Computed values

With r2SCAN on HSE06 geometries, we obtain for a Mn atom occupying a Ga lattice site (Mn_Ga) in α-gallium nitride (charge +2, spin 1, about C3v symmetry, nucleus: N with 1 Mn at 1.81 Å and 3 Ga at 2.04 Å, 1.81 Å from the atom with the most spin, mean of 4 alike) a quadrupolar coupling constant C_Q for nitrogen-14 of 0.98 MHz and a spin density integrated over the atom's Voronoi cell of -0.021 electrons.